Computed values

compound & symmetry & case & functional & remark & result \\
\hline
Ca2SnF8 & C2/m & +1.5% shear strain between [010] and [001] & r2SCAN & - & strain energy per atom 0.156 meV per atom; shear component of the stress tensor 0.240 GPa \\
Ga$_2$PdCuTi$_2$ & P$\bar{6}$m2 & - & vdW-DF3-opt1 & - & density of states N(E) averaged over approximately E$_F$ ± 0.2 eV 0.759 states/eV per atom \\
CsCl-type CoSi & - & -1.5% (001) biaxial strain & PBEsol & - & lowest optical phonon frequency at Γ (imaginary shown as negative) 267.7 1/cm \\
BaHBrCl & Pm & +1% (001) biaxial strain, out-of-plane dimension fixed & sX-LDA & - & computed bandgap energy 5.66 eV \\
Zn$_6$S$_3$Se$_2$Te & P3m1 & +1.5% (0001) biaxial strain, out-of-plane dimension fixed & SevenNet-l3i5+D3(BJ) (machine-learned potential) & - & strain energy per atom 4.344 meV per atom; mean biaxial stress (tension positive) 2.034 GPa \\
ZnSr$_2$O$_2$I$_2$ & C2/m & - & r2SCAN & without LO-TO splitting & ω$_{max}$(Γ) 659 1/cm \\
Cs2PbCl2At2 & I4/mmm & at 6 GPa & rSCAN & - & computed E$_g$^dir 2.227 eV \\
Zn$_3$Pd$_3$ScMg$_5$ & Imm2 & - & r2SCAN & - & E$_{form}$ -0.45 eV atom⁻¹ \\
NiTa & P4/nmm & -0.75% (001) biaxial strain & r2SCAN & - & lowest optical phonon frequency at Γ (imaginary shown as negative) 142.7 1/cm \\
Y2ZnAlC & P4/mmm & - & PET-OMat-S (machine-learned potential) & - & elastic stiffness coefficient c$_{44}$ 58.71 GPa; ν$_H$ 0.211; polycrystalline longitudinal sound velocity 5.941 km s⁻¹; polycrystalline transverse sound velocity 3.596 km s⁻¹; Debye temperature from elastic wave velocities 439.9 K \\
SnGaAg$_2$Sr & C2 & - & HSE06 & - & computed bandgap energy 0.00 eV \\
Zn$_2$NiCu & P4/mmm & - & PBEsol & without LO-TO splitting & ω$_{max}$(Γ) 248 1/cm \\